Relaxed structures from a DFT study of a Si vacancy near the interface of SiO2 on Si0.5Ge0.5(001) strained to Si

They can include metastable forms and reference structures, such as a clean host or a free molecule. Learned potentials proposed many of the starting structures, and made any amorphous part.

A periodic cell (Ge44H6O69Si88, charge +1, net moment 1 μB), relaxed in r2SCAN:
207
Lattice="10.8886 0 0 0 10.8886 0 0.5626 0.159 30.5215" pbc="T T T"
O 2.836 8.15 0.156
O 8.355 2.659 0.269
Si 4.378 4.141 0.639
Si 1.665 7.072 0.597
Si 3.909 9.311 0.634
Si 1.291 1.228 0.726
Si 7.261 1.532 0.772
Si 9.429 3.772 0.846
Si 7.466 7.342 0.781
Si 9.11 9.103 0.761
Si 2.772 5.385 1.885
Si 8.291 5.486 2.009
Ge 0.11 8.221 1.977
Ge 5.581 8.22 1.969
Si 2.785 10.863 2.022
Ge 5.699 2.791 2.06
Si 8.252 10.819 2.144
Ge 0.074 2.619 2.2
Ge 4.146 6.761 3.341
Ge 4.192 1.385 3.364
Si 1.502 4.076 3.412
Ge 9.685 6.786 3.443
Si 1.457 9.544 3.448
Si 6.993 4.152 3.485
Si 6.85 9.54 3.497
Ge 9.588 1.266 3.596
Si 2.861 2.755 4.805
Ge 5.527 5.43 4.837
Si 2.805 8.162 4.802
Si 8.275 8.181 4.817
Si 8.294 2.776 4.899
Ge 0.137 5.393 4.877
Ge 5.501 10.885 4.88
Ge 0.118 10.792 4.954
Ge 1.521 1.374 6.235
Si 4.161 4.089 6.238
Ge 6.942 6.809 6.235
Si 4.119 9.513 6.226
Ge 6.914 1.388 6.255
Si 9.64 4.094 6.307
Ge 1.46 6.816 6.306
Si 9.574 9.475 6.3
Si 2.8 10.828 7.649
Ge 11.028 2.738 7.682
Ge 5.549 2.764 7.66
Si 2.847 5.429 7.66
Si 8.258 5.436 7.691
Ge 5.561 8.208 7.652
Si 8.277 10.869 7.669
Ge 10.877 8.155 7.797
Ge 4.153 1.349 8.999
Si 1.521 4.091 9.046
Si 6.914 9.567 9.025
Ge 9.628 1.345 9.086
Si 6.954 4.066 9.061
Ge 4.196 6.801 9.071
Si 1.472 9.511 9.076
Ge 9.351 6.856 9.316
Si 2.89 2.762 10.477
Si 8.307 2.757 10.479
Ge 10.997 5.409 10.48
Ge 5.654 5.454 10.466
Si 2.85 8.201 10.458
Ge 11.003 10.828 10.502
Ge 5.57 10.89 10.477
Ge 7.293 6.894 11.592
Si 9.545 9.43 11.767
Ge 1.585 1.34 11.858
Ge 6.928 1.411 11.888
Si 9.696 4.034 11.9
Si 4.258 4.098 11.858
Ge 1.543 6.778 11.855
Si 4.191 9.549 11.852
Ge 5.754 8.235 13.056
Si 2.943 5.42 13.244
Si 8.386 5.445 13.231
Ge 10.952 8.131 13.19
Si 8.243 10.792 13.153
Ge 11.116 2.71 13.28
Si 2.899 10.879 13.325
Ge 5.575 2.809 13.372
Ge 9.642 1.229 14.488
Ge 4.385 6.844 14.532
Si 1.486 9.441 14.536
Si 6.951 9.529 14.646
Si 1.633 4.083 14.651
Si 7.046 4.178 14.703
Ge 9.663 6.783 14.745
Ge 4.197 1.397 14.819
Si 8.408 2.674 15.919
Si 2.886 8.156 15.882
Si 10.973 10.713 15.862
Ge 11.154 5.389 16.071
Ge 5.865 5.724 16.103
Si 8.293 8.236 16.075
Si 3.054 2.995 16.222
Ge 5.645 10.876 16.151
O 1.109 0.897 16.557
Si 10.107 3.609 17.223
Si 4.269 4.615 17.342
Si 1.873 6.594 17.344
Si 4.007 9.585 17.326
Si 7.342 1.182 17.385
Si 9.464 9.761 17.363
Si 0.83 2.002 17.713
O 2.326 2.656 17.705
Ge 6.984 7.187 17.782
O 3.096 5.643 17.879
O 8.444 10.953 17.878
H 3.064 10.533 17.983
O 5.067 4.016 18.623
H 9.658 4.002 18.568
O 1.148 7.265 18.637
O 6.834 2.031 18.68
O 10.006 8.974 18.695
Si 5.359 8.553 18.884
O 11.237 1.202 19.031
Si 6.368 3.42 19.374
O 7.601 4.483 19.414
O 9.654 6.418 19.448
Si 10.685 7.684 19.421
Si 8.073 6.031 19.659
O 5.948 9.86 19.706
O 4.775 7.53 20.03
Si 10.961 1.242 20.626
O 5.897 3.108 20.868
O 11.115 8.142 20.908
O 9.372 1.189 20.995
O 0.716 2.617 21.142
O 7.803 6.333 21.242
Si 5.667 10.419 21.212
O 0.742 10.783 21.244
O 4.677 0.802 21.271
O 3.302 2.999 21.48
Si 4.595 7.674 21.644
Si 4.751 2.357 21.723
O 7.073 10.901 21.816
O 1.622 4.979 21.904
Si 10.972 9.437 21.872
Si 1.825 3.359 22.047
O 3.074 7.275 22.009
O 4.967 9.207 22.038
Si 8.629 0.245 22.101
O 9.383 9.7 22.091
O 5.566 6.681 22.457
Si 7.061 6.117 22.679
Si 2.36 6.08 22.835
O 7.024 4.559 23.135
O 5.237 2.541 23.257
O 0.793 9.157 23.284
O 1.572 2.811 23.542
O 8.768 0.925 23.553
O 3.502 5.248 23.627
O 1.367 6.696 23.943
O 7.749 6.97 23.872
Si 6.237 3.505 24.097
H 2.022 3.211 24.294
Si 0.688 8.064 24.467
O 10.05 7.74 24.805
O 7.241 2.557 24.932
Si 8.111 1.194 24.997
O 5.374 4.361 25.17
Si 3.947 5.108 25.164
Si 8.603 7.218 25.225
O 7.194 10.802 25.431
O 2.779 4.183 25.823
O 1.4 8.635 25.782
O 4.053 6.559 25.853
O 9.335 1.423 26.029
O 8.721 5.811 26.04
O 7.961 8.364 26.185
O 5.439 8.826 26.214
Si 6.884 9.552 26.424
H 2.832 10.623 26.425
O 0.773 2.674 26.662
Si 4.552 7.661 26.929
Si 2.155 9.438 26.961
Si 10.169 2.225 27.147
Si 2.048 3.554 27.118
O 9.374 3.602 27.5
Si 8.973 5.178 27.509
O 3.262 8.399 27.579
O 3.123 2.611 27.87
O 5.284 4.165 27.939
O 6.911 10.168 27.934
O 5.428 6.849 28.039
O 1.629 4.771 28.089
O 1.082 9.921 28.083
O 10.184 6.024 28.216
O 5.395 1.46 28.273
O 10.363 1.181 28.384
O 7.611 5.339 28.362
Si 4.576 2.827 28.537
Si 6.025 5.455 28.611
Si 6.159 0.227 29.005
Si 0.586 5.52 29.062
Si 11.016 10.755 29.085
O 9.893 9.753 29.712
O 1.4 6.713 29.795
O 5.09 10.214 29.835
H 7.726 7.27 29.874
O 7.244 0.896 29.997
O 4.429 3.127 30.128
O 10.922 4.455 30.141
O 5.744 5.391 30.22
H 2.435 2.303 30.269
O 0.949 0.32 30.403

A periodic cell (Ge44H6O69Si88, charge +2), relaxed in r2SCAN:
207
Lattice="10.8886 0 0 0 10.8886 0 0.5626 0.159 30.5215" pbc="T T T"
O 2.859 8.172 0.148
O 8.383 2.678 0.265
Si 4.407 4.156 0.609
Si 1.691 7.088 0.571
Si 3.943 9.327 0.61
Si 1.318 1.234 0.689
Si 7.292 1.543 0.749
Si 9.138 9.112 0.735
Si 9.46 3.791 0.829
Si 7.505 7.35 0.754
Si 2.811 5.401 1.874
Ge 5.628 8.234 1.943
Ge 5.724 2.801 2.046
Si 8.322 5.501 2.004
Ge 0.138 8.234 1.969
Si 2.821 10.883 2
Si 8.286 10.826 2.132
Ge 0.124 2.637 2.171
Ge 4.198 6.783 3.303
Ge 4.221 1.398 3.354
Si 1.541 4.088 3.396
Ge 9.723 6.795 3.436
Si 1.498 9.559 3.416
Si 7.018 4.166 3.461
Si 6.88 9.556 3.488
Ge 9.623 1.296 3.554
Si 2.895 2.764 4.804
Ge 5.557 5.439 4.831
Si 2.883 8.188 4.768
Si 8.309 8.192 4.802
Si 8.32 2.782 4.882
Ge 0.185 5.394 4.866
Ge 0.16 10.817 4.922
Ge 5.53 10.909 4.878
Ge 1.547 1.387 6.233
Si 4.195 4.1 6.24
Ge 1.565 6.816 6.241
Ge 6.957 6.833 6.214
Si 4.152 9.535 6.233
Ge 6.941 1.422 6.251
Si 9.675 4.091 6.289
Si 9.606 9.517 6.251
Si 8.284 5.442 7.643
Ge 11.017 8.197 7.648
Si 8.277 10.87 7.644
Ge 0.154 2.723 7.702
Ge 5.588 2.796 7.693
Si 2.896 5.434 7.679
Ge 5.603 8.238 7.654
Si 2.828 10.853 7.666
Ge 4.195 1.355 9.022
Si 7.064 9.478 9.05
Ge 9.608 1.326 9.087
Si 1.534 4.099 9.053
Si 6.999 4.13 9.087
Ge 4.242 6.84 9.082
Ge 9.512 6.923 9.078
Si 1.476 9.525 9.073
Si 8.307 2.747 10.501
Si 2.885 2.752 10.489
Ge 10.97 5.449 10.457
Ge 5.777 5.583 10.521
Si 2.854 8.203 10.47
Ge 10.855 10.668 10.524
Ge 5.614 10.835 10.452
Ge 1.492 1.285 11.836
Si 9.27 9.138 11.816
Ge 6.904 1.397 11.891
Si 4.291 4.146 11.851
Si 9.661 4.075 11.897
Ge 1.528 6.779 11.854
Ge 7.355 7.097 11.883
Si 4.181 9.565 11.862
Si 2.921 5.407 13.248
Ge 10.908 8.074 13.22
Ge 5.638 8.253 13.198
Si 8.161 10.731 13.174
Ge 11.07 2.703 13.259
Si 8.381 5.433 13.322
Si 2.855 10.878 13.316
Ge 5.553 2.805 13.375
Ge 9.602 1.198 14.455
Si 1.434 9.433 14.528
Si 1.595 4.069 14.643
Ge 4.299 6.821 14.608
Si 7.014 4.158 14.737
Si 6.873 9.548 14.736
Ge 4.155 1.401 14.816
Ge 9.658 6.753 14.831
Si 8.369 2.623 15.914
Si 2.804 8.145 15.921
Si 10.928 10.702 15.858
Ge 11.138 5.342 16.119
Ge 5.837 5.712 16.136
Si 8.252 8.224 16.105
Si 3.018 2.994 16.217
Ge 5.567 10.898 16.215
O 1.076 0.883 16.538
Si 10.066 3.557 17.23
Si 7.302 1.171 17.419
Si 4.239 4.598 17.375
Si 1.836 6.569 17.391
Si 3.926 9.583 17.357
Si 9.429 9.749 17.388
Si 0.806 1.969 17.717
O 2.294 2.641 17.695
Ge 6.943 7.186 17.813
O 3.078 5.635 17.91
O 8.398 10.931 17.895
H 2.981 10.51 18.038
H 9.576 3.949 18.561
O 5.032 3.975 18.641
O 6.838 2.035 18.713
O 1.119 7.24 18.681
O 9.998 8.972 18.709
Si 5.308 8.555 18.899
O 11.235 1.152 19.027
Si 6.343 3.413 19.405
O 7.56 4.492 19.429
O 9.619 6.416 19.451
Si 10.655 7.678 19.453
Si 8.042 6.034 19.683
O 5.898 9.865 19.706
O 4.737 7.523 20.037
Si 10.961 1.219 20.626
O 5.878 3.101 20.897
O 11.078 8.135 20.938
O 9.37 1.168 20.982
O 0.716 2.605 21.113
Si 5.653 10.408 21.228
O 4.669 0.792 21.308
O 7.788 6.343 21.261
O 0.746 10.77 21.257
O 3.29 2.988 21.513
Si 4.57 7.663 21.655
Si 4.738 2.347 21.76
O 7.076 10.874 21.799
O 1.606 4.972 21.892
Si 10.973 9.435 21.905
Si 1.802 3.352 22.045
O 3.046 7.275 22.016
Si 8.624 0.248 22.106
O 4.964 9.189 22.05
O 9.393 9.713 22.15
O 5.536 6.652 22.45
Si 7.035 6.112 22.692
Si 2.341 6.067 22.831
O 7.023 4.55 23.139
O 5.236 2.534 23.289
O 0.825 9.147 23.3
O 8.741 0.977 23.535
O 1.514 2.814 23.538
O 3.492 5.237 23.612
O 7.697 6.976 23.889
O 1.353 6.67 23.951
Si 6.238 3.509 24.115
H 1.967 3.207 24.291
Si 0.679 8.043 24.468
O 10.026 7.739 24.747
Si 8.116 1.214 24.997
O 7.237 2.573 24.97
Si 3.945 5.123 25.148
O 5.375 4.384 25.171
Si 8.594 7.219 25.213
O 7.216 10.806 25.42
O 2.783 4.201 25.817
O 4.055 6.581 25.825
O 1.357 8.586 25.816
O 9.353 1.433 26.018
O 8.736 5.81 26.022
O 7.978 8.364 26.19
O 5.457 8.841 26.2
H 2.809 10.599 26.343
Si 6.905 9.557 26.41
O 0.792 2.681 26.662
Si 4.564 7.675 26.904
Si 2.154 9.429 26.936
Si 10.185 2.234 27.136
Si 2.068 3.56 27.11
O 9.392 3.611 27.498
Si 8.995 5.188 27.49
O 3.279 8.415 27.562
O 3.152 2.617 27.853
O 5.315 4.174 27.926
O 6.941 10.175 27.922
O 5.439 6.857 28.014
O 1.661 4.772 28.094
O 1.12 9.945 28.082
O 10.21 6.037 28.191
O 5.428 1.474 28.262
O 10.375 1.193 28.38
O 7.637 5.361 28.352
Si 4.603 2.838 28.516
Si 6.049 5.471 28.585
Si 6.191 0.238 28.983
Si 0.61 5.538 29.038
Si 11.035 10.767 29.068
O 9.916 9.754 29.69
O 1.424 6.733 29.776
H 7.774 7.264 29.849
O 5.122 10.228 29.818
O 7.277 0.903 29.983
O 4.45 3.139 30.112
O 10.941 4.487 30.131
H 2.459 2.284 30.208
O 5.77 5.41 30.2
O 0.945 0.325 30.409

A periodic cell (Ge44H6O69Si88, charge -4), relaxed in r2SCAN:
207
Lattice="10.8886 0 0 0 10.8886 0 0.5626 0.159 30.5215" pbc="T T T"
O 2.884 8.166 0.136
O 8.393 2.677 0.259
Si 1.715 7.097 0.637
Si 4.429 4.157 0.682
Si 3.954 9.322 0.673
Si 1.348 1.257 0.753
Si 7.304 1.554 0.809
Si 7.532 7.367 0.798
Si 9.171 9.118 0.762
Si 9.455 3.788 0.887
Si 2.824 5.403 1.91
Si 8.329 5.507 2.033
Ge 0.159 8.248 2.002
Ge 5.642 8.234 1.983
Si 2.826 10.879 2.043
Ge 5.747 2.812 2.105
Si 8.305 10.821 2.14
Ge 0.11 2.628 2.216
Ge 4.232 1.392 3.408
Si 1.546 4.088 3.434
Ge 4.226 6.781 3.364
Si 7.049 4.184 3.532
Ge 9.725 6.811 3.474
Si 1.51 9.56 3.487
Si 6.906 9.565 3.524
Ge 9.615 1.273 3.612
Si 2.902 2.776 4.835
Si 2.911 8.198 4.811
Si 8.345 2.798 4.918
Ge 0.195 5.409 4.899
Ge 5.595 5.47 4.905
Si 8.323 8.212 4.85
Ge 5.556 10.911 4.924
Ge 0.146 10.811 4.979
Ge 1.56 1.389 6.266
Ge 6.992 1.413 6.301
Si 4.217 4.098 6.282
Si 9.678 4.104 6.328
Ge 1.586 6.842 6.267
Ge 7.018 6.854 6.32
Si 4.213 9.509 6.305
Si 9.625 9.489 6.349
Ge 0.171 2.755 7.711
Ge 5.61 2.797 7.712
Si 2.903 5.447 7.688
Si 8.399 5.495 7.734
Ge 11.014 8.125 7.726
Si 2.841 10.846 7.671
Si 8.279 10.869 7.717
Ge 5.7 8.296 7.779
Ge 4.173 1.374 9.039
Ge 9.676 1.323 9.112
Si 1.553 4.112 9.089
Si 7.022 4.145 9.094
Ge 4.256 6.84 9.098
Si 1.469 9.554 9.088
Ge 9.513 7.001 9.29
Si 7.159 9.527 9.293
Ge 11.002 5.429 10.439
Ge 5.56 10.895 10.441
Si 2.871 2.749 10.477
Si 8.31 2.748 10.485
Ge 5.701 5.513 10.541
Si 2.838 8.212 10.461
Ge 10.806 10.619 10.597
Si 8.865 8.898 11.117
Ge 1.494 1.273 11.78
Si 4.235 4.107 11.846
Ge 7.222 7.021 11.783
Ge 6.916 1.382 11.898
Si 9.669 4.075 11.885
Ge 1.489 6.817 11.875
Si 4.173 9.569 11.86
Si 8.229 10.587 12.949
Ge 10.735 8.246 12.98
Ge 11.053 2.666 13.229
Si 2.883 5.411 13.231
Ge 5.603 8.208 13.173
Si 8.331 5.449 13.259
Si 2.811 10.856 13.301
Ge 5.544 2.799 13.355
Ge 9.551 1.1 14.354
Si 1.371 9.352 14.454
Si 1.569 4.045 14.615
Ge 4.253 6.841 14.597
Si 6.903 9.553 14.62
Si 7.033 4.132 14.693
Ge 9.694 6.804 14.691
Ge 4.15 1.37 14.786
Si 8.359 2.566 15.848
Si 10.91 10.66 15.787
Si 2.751 8.14 15.922
Si 8.258 8.215 16.015
Ge 11.104 5.362 16.066
Ge 5.81 5.678 16.083
Si 3.01 2.974 16.175
Ge 5.598 10.863 16.162
O 1.044 0.819 16.546
Si 10.038 3.548 17.151
Si 4.226 4.577 17.321
Si 3.939 9.566 17.326
Si 9.417 9.722 17.311
Si 7.317 1.135 17.373
Si 1.824 6.535 17.358
Si 0.774 1.972 17.64
O 2.27 2.615 17.671
Ge 6.929 7.18 17.726
O 3.07 5.605 17.916
O 8.41 10.902 17.915
H 3.044 10.49 18.087
H 9.577 3.893 18.516
O 5.003 3.941 18.63
O 6.854 2.004 18.706
O 1.122 7.162 18.714
O 9.994 8.941 18.671
Si 5.326 8.53 18.843
O 11.231 1.216 19.028
Si 6.334 3.39 19.341
Si 10.638 7.643 19.391
O 7.535 4.483 19.45
O 9.596 6.389 19.47
Si 7.996 6.048 19.608
O 5.926 9.822 19.731
O 4.769 7.517 20.052
Si 10.932 1.229 20.59
O 5.872 3.079 20.863
O 11.043 8.113 20.909
O 9.343 1.175 20.985
O 0.676 2.579 21.203
O 7.755 6.354 21.232
Si 5.644 10.389 21.209
O 0.701 10.766 21.228
O 4.649 0.771 21.31
O 3.276 2.965 21.521
Si 4.585 7.665 21.642
Si 4.74 2.335 21.717
Si 10.934 9.417 21.84
O 7.042 10.89 21.843
O 1.604 4.955 21.912
O 3.058 7.268 22.023
Si 8.602 0.244 22.089
Si 1.798 3.333 22.064
O 4.95 9.192 22.075
O 9.356 9.7 22.125
O 5.533 6.673 22.501
Si 7.043 6.124 22.659
Si 2.341 6.067 22.824
O 7.023 4.561 23.13
O 5.232 2.536 23.259
O 0.789 9.15 23.25
O 8.754 0.949 23.536
O 1.554 2.83 23.584
O 3.477 5.239 23.631
O 1.337 6.68 23.93
O 7.736 6.964 23.874
Si 6.233 3.509 24.081
H 2.014 3.256 24.314
Si 0.682 8.068 24.435
O 10.039 7.772 24.778
O 7.237 2.569 24.931
Si 8.128 1.218 24.99
O 5.373 4.369 25.154
Si 3.953 5.127 25.16
Si 8.601 7.229 25.214
O 7.228 10.819 25.443
O 1.41 8.631 25.745
O 2.789 4.225 25.845
O 4.089 6.592 25.814
O 9.372 1.472 25.99
O 8.76 5.831 26.03
O 7.969 8.376 26.179
O 5.46 8.856 26.224
H 2.87 10.598 26.349
Si 6.908 9.576 26.449
O 0.809 2.702 26.67
Si 4.577 7.674 26.923
Si 2.169 9.443 26.923
Si 10.198 2.251 27.141
Si 2.08 3.581 27.152
O 9.398 3.627 27.472
Si 9.016 5.209 27.511
O 3.268 8.4 27.543
O 3.173 2.635 27.863
O 5.334 4.172 27.922
O 6.947 10.194 27.944
O 5.449 6.847 28.011
O 1.1 9.97 28.009
O 1.659 4.79 28.116
O 10.239 6.047 28.189
O 10.373 1.19 28.348
O 5.422 1.462 28.256
O 7.641 5.371 28.332
Si 4.626 2.839 28.553
Si 6.058 5.463 28.622
Si 6.191 0.249 29.041
Si 0.615 5.549 29.102
Si 11.061 10.783 29.076
O 9.958 9.772 29.684
O 1.44 6.74 29.804
O 5.123 10.223 29.835
H 7.787 7.302 29.882
O 7.276 0.953 29.988
O 4.498 3.147 30.126
O 10.909 4.476 30.128
O 5.78 5.402 30.21
O 1.049 0.379 30.32
H 2.497 2.35 30.312

A periodic cell (Ge44H6O69Si88, charge -4), relaxed in r2SCAN:
207
Lattice="10.8886 0 0 0 10.8886 0 0.5626 0.159 30.5215" pbc="T T T"
O 2.846 8.158 0.131
O 8.366 2.66 0.251
Si 1.68 7.085 0.63
Si 4.392 4.142 0.675
Si 3.92 9.312 0.663
Si 1.321 1.253 0.752
Si 7.27 1.543 0.8
Si 7.496 7.36 0.781
Si 9.127 9.108 0.768
Si 9.425 3.774 0.879
Si 2.785 5.386 1.895
Si 8.296 5.493 2.015
Ge 0.117 8.229 1.997
Ge 5.608 8.223 1.969
Si 2.801 10.872 2.036
Ge 5.711 2.798 2.089
Si 8.262 10.811 2.14
Ge 0.076 2.617 2.215
Ge 4.193 6.76 3.337
Ge 4.204 1.383 3.404
Si 1.515 4.076 3.43
Si 7.018 4.162 3.508
Ge 9.691 6.781 3.467
Si 1.474 9.546 3.464
Si 6.865 9.546 3.52
Ge 9.588 1.25 3.604
Si 2.873 2.766 4.831
Si 2.854 8.168 4.774
Si 8.28 8.181 4.838
Si 8.299 2.762 4.898
Ge 0.162 5.39 4.897
Ge 5.549 5.433 4.874
Ge 5.522 10.896 4.919
Ge 0.122 10.793 4.973
Ge 1.526 1.381 6.265
Ge 6.947 1.405 6.307
Si 4.18 4.086 6.285
Si 9.641 4.059 6.301
Ge 1.559 6.82 6.272
Ge 6.956 6.823 6.292
Si 4.133 9.499 6.254
Si 9.585 9.468 6.324
Ge 11.029 2.736 7.719
Ge 5.587 2.809 7.723
Si 2.887 5.446 7.706
Si 8.287 5.387 7.681
Ge 10.983 8.132 7.712
Ge 5.537 8.215 7.699
Si 2.816 10.849 7.669
Si 8.249 10.839 7.697
Ge 4.157 1.38 9.042
Ge 9.612 1.32 9.107
Si 1.538 4.093 9.094
Ge 9.539 6.798 9.131
Si 1.481 9.512 9.083
Si 6.951 9.505 9.127
Si 6.93 4.165 9.168
Ge 4.28 6.739 9.178
Si 2.908 2.79 10.495
Si 8.287 2.76 10.485
Ge 10.983 5.378 10.469
Si 2.865 8.198 10.462
Ge 10.971 10.789 10.538
Ge 5.519 10.884 10.451
Ge 7.895 7.884 10.685
Ge 5.939 5.727 10.775
Ge 1.559 1.356 11.845
Si 4.321 4.165 11.803
Ge 1.523 6.773 11.848
Si 9.474 9.387 11.781
Ge 6.9 1.386 11.883
Si 9.593 4.095 11.931
Si 4.204 9.521 11.893
Ge 5.857 8.074 12.907
Si 8.114 5.545 13.093
Ge 11.062 2.743 13.249
Si 2.954 5.421 13.231
Ge 10.9 8.097 13.199
Si 8.204 10.772 13.185
Si 2.857 10.863 13.311
Ge 5.557 2.821 13.36
Ge 9.6 1.242 14.485
Ge 4.363 6.941 14.495
Si 1.437 9.411 14.532
Si 1.606 4.095 14.624
Si 6.832 9.482 14.612
Si 7.09 4.161 14.673
Ge 9.547 6.689 14.672
Ge 4.177 1.388 14.797
Si 10.923 10.696 15.836
Si 2.83 8.142 15.916
Si 8.36 2.645 15.959
Ge 5.817 5.697 16.031
Si 8.253 8.222 16.014
Ge 11.121 5.404 16.057
Si 3.031 2.994 16.181
Ge 5.621 10.877 16.168
O 1.077 0.822 16.607
Si 10.089 3.602 17.207
Si 4.253 4.607 17.297
Si 1.854 6.556 17.349
Si 3.971 9.584 17.34
Si 9.415 9.718 17.321
Si 7.327 1.14 17.411
Si 0.81 2.002 17.675
O 2.308 2.637 17.687
Ge 6.939 7.161 17.721
O 3.095 5.622 17.915
O 8.414 10.893 17.939
H 3.067 10.491 18.109
O 5.045 3.963 18.594
H 9.703 3.962 18.591
O 1.142 7.177 18.706
O 10.007 8.941 18.673
O 6.844 1.978 18.76
Si 5.352 8.523 18.845
O 0.363 1.249 19.059
Si 6.344 3.396 19.345
Si 10.657 7.645 19.391
O 7.568 4.466 19.45
O 9.612 6.395 19.481
Si 8.012 6.038 19.605
O 5.951 9.814 19.737
O 4.78 7.517 20.055
Si 10.924 1.24 20.615
O 5.843 3.128 20.864
O 11.062 8.118 20.908
O 9.331 1.172 20.988
O 0.645 2.59 21.248
O 7.751 6.341 21.228
Si 5.644 10.398 21.202
O 0.692 10.775 21.249
O 4.656 0.788 21.278
O 3.254 2.956 21.525
Si 4.587 7.675 21.642
Si 4.729 2.347 21.706
Si 10.927 9.417 21.842
O 1.599 4.961 21.924
O 7.03 10.896 21.861
O 3.062 7.269 22.024
Si 8.595 0.235 22.09
Si 1.786 3.339 22.086
O 4.931 9.21 22.067
O 9.344 9.688 22.109
O 5.54 6.696 22.513
Si 7.043 6.125 22.657
Si 2.345 6.072 22.829
O 7.01 4.564 23.137
O 5.222 2.533 23.251
O 0.764 9.149 23.262
O 8.761 0.927 23.543
O 1.555 2.843 23.61
O 3.481 5.238 23.631
O 1.348 6.687 23.941
O 7.756 6.96 23.864
Si 6.222 3.502 24.078
H 2.022 3.269 24.335
Si 0.68 8.067 24.448
O 10.047 7.749 24.818
O 7.23 2.556 24.92
Si 8.116 1.203 24.987
O 5.361 4.351 25.161
Si 3.945 5.116 25.162
Si 8.597 7.216 25.219
O 7.21 10.808 25.439
O 1.416 8.645 25.747
O 2.774 4.218 25.843
O 4.076 6.578 25.823
O 9.353 1.454 25.998
O 8.728 5.814 26.035
O 7.955 8.365 26.176
O 5.444 8.843 26.22
Si 6.891 9.564 26.442
H 2.868 10.605 26.392
O 0.787 2.692 26.671
Si 4.564 7.663 26.927
Si 2.164 9.441 26.941
Si 10.179 2.235 27.145
Si 2.06 3.57 27.146
O 9.375 3.609 27.476
Si 8.99 5.19 27.513
O 3.259 8.389 27.554
O 3.151 2.62 27.854
O 5.31 4.162 27.921
O 6.924 10.179 27.94
O 5.44 6.839 28.014
O 1.083 9.949 28.026
O 1.64 4.778 28.114
O 5.402 1.451 28.249
O 10.214 6.029 28.187
O 7.62 5.348 28.344
O 10.359 1.175 28.353
Si 4.603 2.827 28.545
Si 6.036 5.45 28.624
Si 6.164 0.234 29.033
Si 0.592 5.532 29.098
Si 11.041 10.768 29.084
O 9.936 9.76 29.696
O 1.407 6.729 29.798
O 5.091 10.211 29.825
H 7.753 7.302 29.864
O 7.25 0.933 29.983
O 4.468 3.131 30.118
O 10.89 4.457 30.125
O 5.748 5.389 30.211
O 1.023 0.364 30.334
H 2.46 2.347 30.305
